First-principles data

compound & symmetry & system & method & remark & result \\
\hline
wurtzite CdS & P63mc & Ge on Cd's site, with the pure elements as reservoirs & r2SCAN+rVV10 with HSE06 band edges & not checked against measurements & formation energy with Fermi level in mid gap 1.41 eV; most stable charge with Fermi level in mid gap 2 e \\
3C-SiC & F-43m & Zn on C's site, with the pure elements as reservoirs & rev-vdW-DF2 with HSE06 band edges & not converged with the cell's size; not checked against measurements & formation energy with Fermi level in mid gap 6.50 eV; most stable charge with Fermi level in mid gap 1 e \\
cristobalite-like GeSe₂ & I4̄2d & germanium-site vanadium, each chemical potential set to the energy per atom of the pure element & DFT-HSE06 & a hybrid suits this metal reservoir poorly; not checked against measurements & formation energy with Fermi level in mid gap -1.20 eV; most stable charge with Fermi level in mid gap -1 e; formation energy with Fermi level at valence band top (charge +1) -1.12 eV; formation energy with Fermi level at valence band top (charge 0) -1.04 eV; formation energy with Fermi level at valence band top (charge -1) 0.03 eV; formation energy with Fermi level at valence band top (charge -3) 4.78 eV \\
zinc blende BAs & - & arsenic-site oxygen (O_As), each chemical potential set to the energy per atom of the pure element & r2SCAN with HSE06 band edges & not checked against measurements & formation energy with Fermi level in mid gap 0.81 eV; most stable charge with Fermi level in mid gap 0.00 e \\
WO₃ & P2₁/c & interstitial tantalum atom (Taᵢ), each chemical potential set to the energy per atom of the pure element & r2SCAN with HSE06 band edges & a lower state may be missing; an unsure finite-size correction; not checked against measurements & formation energy with Fermi level in mid gap -9.28 eV; most stable charge with Fermi level in mid gap 5 e \\
alpha-quartz SiO₂ & P3₂21 & oxygen-site selenium (Se_O), each chemical potential set to the energy per atom of the pure element & r2SCAN with HSE06 band edges & not converged with the cell's size; not checked against measurements & formation energy with Fermi level in mid gap 5.07 eV; most stable charge with Fermi level in mid gap 0.00 e \\
anatase TiO₂ & - & titanium-site aluminum (Al_Ti), each chemical potential set to the energy per atom of the pure element & r2SCAN with HSE06 band edges & not checked against measurements & formation energy with Fermi level in mid gap 2.11 eV; most stable charge with Fermi level in mid gap -1 e \\
AlAs & - & interstitial chlorine atom (Clᵢ), each chemical potential set to the energy per atom of the pure element & r2SCAN with HSE06 band edges & a lower state may be missing; not checked against measurements & formation energy with Fermi level in mid gap 1.42 eV; most stable charge with Fermi level in mid gap 1 e \\
GeSi₃ & P4̄m2 & silicon-site gadolinium (Gd_Si), chemically ordered alloy, 2g lattice site, coordination shell of 2 Si and 2 Ge with mean radius 2.38 Å, atoms exchanged with the pure elemental phases & r2SCAN with HSE06 band edges & not converged with the cell's size; the guest's 4f shell is frozen; not checked against measurements & formation energy with Fermi level in mid gap 2.10 eV; most stable charge with Fermi level in mid gap 0.00 e \\
rutile MgF2 & P42/mnm & S on F's site, with the pure elements as reservoirs & rev-vdW-DF2 with HSE06 band edges & not checked against measurements & formation energy with Fermi level in mid gap 7.40 eV; most stable charge with Fermi level in mid gap 0.00 e \\
2H-MoS₂ & - & molybdenum-site indium (In_Mo), each chemical potential set to the energy per atom of the pure element & DFT-HSE06 & a lower state may be missing; a hybrid suits this metal reservoir poorly; not checked against measurements & formation energy with Fermi level in mid gap 5.17 eV; most stable charge with Fermi level in mid gap -1 e; formation energy with Fermi level at valence band top (charge 0) 5.47 eV; formation energy with Fermi level at valence band top (charge -1) 5.89 eV \\
tetragonal perovskite BaTiO₃ & - & barium-site chromium (Cr_Ba), each chemical potential set to the energy per atom of the pure element & rev-vdW-DF2 with HSE06 band edges & the perfect host is probably unstable at 0 K; not checked against measurements & formation energy with Fermi level in mid gap 3.49 eV; most stable charge with Fermi level in mid gap 3 e \\